Ga₂Al₂BiSb₃ (C2) / r²SCAN+rVV10 (remark: doubtful) / me* 0.13 m_0
Li₂HgSiSe₄ (I4̄) / DFT-r2SCAN / me* 0.29 m_0
RbSnInBr2Cl4 (C2) / DFT-PBEsol / me* 1.00 m_0
ordered CrSe₁.₂₅S₀.₇₅ (Cm) / r²SCAN+rVV10 / me* 1.27 m_0
CaCdZn₂Te₄ (R3m) / DFT-PBEsol / me* 0.09 m_0
ordered Mg₁.₅Cd₀.₅OS (C2) / DFT-PBEsol / me* 0.23 m_0
SrPbO₂ (Pmc2₁) / DFT (LDA) / me* 0.26 m_0
ordered SrAl₂Te₂.₅Se₁.₅ (P1) / DFT-r2SCAN (remark: doubtful) / me* 0.35 m_0
Cs₂AgIrCl₆ (P3̄m1) / DFT-r2SCAN / me* 1.45 m_0
WMo₂S₅Se (P3m1) / HSE06+D3(BJ) / me* 0.57 m_0
Mg2Zn2Se3Te (C2) / DFT-PBEsol / me* 0.14 m_0
ordered Al₂Sn₀.₅Si₀.₅S (I4̄) / DFT-r2SCAN / me* 0.35 m_0
CaSeO4 (I41/amd) / DFT-PBEsol / me* 0.53 m_0
Lu₂Sc₂InN₅ (R3m) / DFT-r2SCAN / me* 0.36 m_0
ordered Zn₀.₂₅Hg₀.₇₅S₀.₇₅Te₀.₂₅ (Pmn2₁) / HSEsol / me* 0.07 m_0
ordered LuTa₀.₅Nb₀.₅O₄ (P2) / DFT-PBEsol (remark: doubtful) / me* 4.38 m_0
Cs₂AlF₅ (P4/mmm) / DFT-PBEsol / me* 0.61 m_0
ordered Cd₀.₈Zn₀.₂S₀.₆Se₀.₄ (R3m) / r²SCAN+SOC / me* 0.13 m_0
BeInAlSe₃S (P1) / r²SCAN+rVV10 / me* 0.23 m_0
Sc3In3GaN7 (R3m) / DFT-PBEsol / me* 0.33 m_0
NaSr2O6I (R-3) / rMGGAC / me* 0.62 m_0
RuTeSe (Pmn21) / mTASK / me* 0.75 m_0
Mg5S4Se (I4/mmm) / DFT (LDA) (remark: doubtful) / me* 0.33 m_0
ordered In₀.₅Al₀.₅S (P1̄) / SCAN+rVV10 / me* 0.18 m_0